Task: estimate the LDA result for La2Br4ICl (Amm2) (remark: doubtful: it relaxed to a cell whose proportions differ from the given one's by over 8%).
Answer: enthalpy of mixing ΔH_mix from the Cmcm end members LaBr2I and LaBr2Cl 9.670 meV atom⁻¹, directional harmonic mean hole mass ⟨1/m_h*⟩⁻¹ 0.866 m0 and highest Γ-point phonon frequency of the simulation cell 212.6 cm⁻¹